First-principles data

GGA-PBE predicts that Si2CSn (space group Pmm2) (at 9 GPa) has an electronic density of states near the Fermi level (within about 0.2 eV) of 0.241 states/eV per atom and an average vF of 8.626 10⁵ m/s. HSE06@PBE gives SnO (space group Pmn21) a computed lowest direct bandgap of 2.552 eV. When SnO (P4/nmm) is measured, the smallest direct gap is 2.27 eV. GGA-PBE gives Co2NiAg (space group R3m, no. 160) a magnetic moment per atom of 0.99 Bohr magnetons per atom. PET-OMAD-S (machine-learned potential) predicts that orthorhombic germanium monosulfide (space group Pnma, no. 62) (remark: doubtful: it includes the strain energy of another functional's geometry) has a relative energy (rocksalt phase = 0) of -31.64 meV per atom. PBE0@PBE gives ordered Ge0.25Si0.75O2 (space group C2/m, no. 12) (+3% biaxial strain in the (100) plane, other dimensions held) a computed lowest direct bandgap of 5.369 eV. rigid-ion Morse (force field) gives MgZnO2 (space group Pmn21) (-0.8% biaxial strain in the (001) plane) an E_strain of 0.739 meV per atom and a half-trace of the in-plane stress tensor (compression negative) of -1.275 GPa. GGA-PBEsol gives alpha-LiAlO2 (space group R-3m) (-1.2% biaxial strain in the (0001) plane) a computed lowest direct bandgap of 6.719 eV. r²SCAN gives hexagonal sodium antimonide (space group P63/mmc, no. 194) (+1.5% biaxial strain in the (0001) plane, other dimensions held) (remark: without LO-TO splitting) a highest phonon wavenumber at q = 0 (without LO–TO splitting) of 201 cm⁻¹.